In-Ga-O in the amorphous phase (In:Ga at. ratio 1:5), interstitial H (charge -1; with two electrons trapped on metals)
functional: r2SCAN
remark: not checked against measurements; a learned potential made the glass; with the core hole its sign may differ; some sites may ionize in a larger cell; some sites aren't minima in HSE06; most sites include a lasting rearrangement of the glass; most sites are probably less stable than at charge +1
1σ spread over 33 sites of the initial-state O 1s core-level shift, site-averaged over non-hydroxyl O atoms within 4 Å of the defect, relative to those atoms without the defect: 0.09 eV

amorphous phase of In-Ga-Zn-O with 4:1:1 cation stoichiometry, interstitial H (charge -1)
functional: r2SCAN
remark: not checked against measurements; a learned potential made the glass; with the core hole its sign may differ; some sites aren't minima in HSE06; some sites include a lasting rearrangement of the glass; most sites probably have a lower form
1σ of the initial-state O 1s ΔBE across 28 sites (mean over O within 4 Å of the defect, vs. the same atoms without the defect): 0.12 eV

amorphous phase of In-Ga-Zn-O with 1:1:2 cation stoichiometry, O vacancy holding two H (charge +2)
functional: r2SCAN
remark: not checked against measurements; a learned potential made the glass; with the core hole its sign may differ; some sites include a lasting rearrangement of the glass
1σ spread over 8 sites of the initial-state O 1s core-level shift, site-averaged over non-hydroxyl O atoms within 4 Å of the defect, relative to those atoms without the defect: 0.08 eV

In-Zn-O in the amorphous phase (In:Zn at. ratio 2:1), O vacancy holding one H (charge -1; with two electrons trapped on metals)
functional: r2SCAN
remark: not checked against measurements; a learned potential made the glass; with the core hole its sign may differ; most sites may ionize in a larger cell; some sites aren't minima in HSE06; some sites include a lasting rearrangement of the glass; most sites are probably less stable than at charge +1
1σ of the initial-state O 1s ΔBE across 22 sites (mean over O within 4 Å of the defect, vs. the same atoms without the defect): 0.07 eV